GaSb (space group F-43m), in uniaxial strain normal to (100), lateral lattice held by r²SCAN -> strain energy (at 36% tensile strain) 630.1 meV/atom, strain energy (at 39% tensile strain) 703.9 meV/atom, strain energy (at 42% tensile strain) 775.8 meV/atom
cobalt monoaluminide (space group Pm-3m, cubic), stretched along [100], otherwise unconstrained by r²SCAN (remark: run without spin, though a magnetic state lies lower at the highest stress; past the first instability in r2SCAN) -> strain energy (at 27.5% tensile strain) 289.7 meV/atom, strain energy (at 30% tensile strain) 328.2 meV/atom, strain energy (at 32.5% tensile strain) 369.4 meV/atom, strain energy (at 35% tensile strain) 413.8 meV/atom, strain energy (at 37.5% tensile strain) 461.8 meV/atom, strain energy (at 40% tensile strain) 513.1 meV/atom